Calculated properties

Within DFT (r2SCAN), Fe3Co4Ga2 (P-3m1, #164) is found to have a density of states within about 0.2 eV of the Fermi energy of 0.305 states/eV per atom, a spin polarization ratio near the Fermi energy of 7.29 % and a largest local spin magnetic moment μ_spin of 2.893 Bohr magnetons.
Ba2Ag4InGe3 (P-4m2, #115) (same cell size and shape as Ba2Ag4InSn3) was studied in r²SCAN+rVV10+SOC, where its computed bandgap energy equals 0.00 eV.